Simulation summary

DFT (PBE) run on CuTi(11-20) [P-6m2], 7.9 Å film (remark: doubtful: it includes the strain energy of another functional's geometry) finished: surface energy γ = 1.51 J m-2
DFT (PBEsol) run on PtNiGeSi [Pmn21], (100) surface, 3.5 Å film finished: surface energy γ = 1.37 J m-2
PET-OMAD-S (machine-learned potential) run on Cu3Al [Pmmn], (100) surface, 8.3 Å film finished: surface energy γ = 1.50 J m-2
MACE-MPA-0 (machine-learned potential) run on Cs(110) [Fm-3m], 10.7 Å film finished: surface energy γ = 0.01 J m-2